| Formula | Space group | Case | Functional | Remark | Result |
|---|---|---|---|---|---|
| FeTeS | Pmn2₁ | (100) surface, 7.2 Å film | revTPSS | doubtful | ionization potential 4.8 eV |
| L10 CoPt | P4/mmm | (110) surface, 5.6 Å film | revPBE | - | magnetic moment 1.2 μB/atom |
| ScBiAl2O6 | R3 | neutral Sc vacancy, 40-atom cell, from the pure elements | WC | doubtful: it includes the strain energy of another functional's geometry | formation energy 10.8 eV |
| Na₂LiAlH₆ | Fm3̄m | - | PBE+D3 | - | computed widest gap near the Fermi level 2.758 eV; computed gap between filled and empty levels 2.758 eV |